ordered Ge0.5Si0.5O2 (space group P2), ε_[001] = -1.5%, uniaxial; PET-OMAD-S (machine-learned potential); elastic strain energy 0.493 meV atom⁻¹; σ (uniaxial, tension positive) -0.830 GPa
Ni2RbCs2F9 (space group P63/mmc); PBE+U; E_form -2.48 eV per atom
ZrAs2 (space group Pnma), +2.25% shear strain between [100] and [010]; vdW-DF2; D(E) averaged from about 0.4 eV below to about 0.4 eV above E_F 0.211 states/eV per atom; elastic strain energy 2.359 meV atom⁻¹; shearing stress 1.516 GPa
ordered Cd0.25Zn0.75S0.75Se0.25 (space group Pm), (001) biaxial strain, ε = +1.5%; DFT-PBEsol; frequency of the lowest Γ-point optical mode (negative values denote imaginary frequencies) 50.67 cm^-1; relative permittivity ε_r (electronic contribution, averaged over directions) 6.428; zero-frequency electronic refractive index (directional average) 2.535